Within r2SCAN with HSE06 band edges, an Al<sub>Ge</sub> center in orthorhombic Li<sub>2</sub>GeO<sub>3</sub> (lithium metagermanate) [#36] is found to have a luminescence band width at room temperature for capture of an electron by the defect with charge 0 of 0.66 eV.
Within r2SCAN+rVV10, rhombohedral Bi<sub>2</sub>SnTe<sub>4</sub> [#166] is found to have an electron affinity E<sub>EA</sub> of the free-standing monolayer of 4.27 eV, an out-of-plane distance between a layer's outermost nuclei of 11.23 Å, a strain ε of the layer when freed from the bulk of -0.4 %, a bulk interlayer spacing of 14.13 Å and a distance of closest approach between atoms of different layers of 3.89 Å.
the monoclinic La<sub>3</sub>BiO<sub>3</sub> (100) surface [#12] (outermost layer O, subsurface La<sub>2</sub>Bi, from the bulk band edges) was studied in DFT-r2SCAN, where its VBM depth below vacuum equals 2.5 eV.
the monoclinic Ti<sub>3</sub>Sn<sub>5</sub>S<sub>12</sub> (10-1) surface [#6] (outermost layer Sn, subsurface S, 2 S and Sn, from the bulk band edges) was studied in r2SCAN+rVV10, where its E<sub>vac</sub> − E<sub>CBM</sub> equals 4.2 eV.